zinc-blende indium(III) arsenide [No. 216], lithium replacing indium, charge state -2
functional: r2SCAN
displacement of Li from the lattice site: 0.00 Å

diamond-cubic Ge [Fd-3m], Li on Ge's site, charge -1, 2 unpaired electrons
functional: r2SCAN
remark: rough, as its electronic state depends on the k-points
displacement of Li from the lattice site: 0.04 Å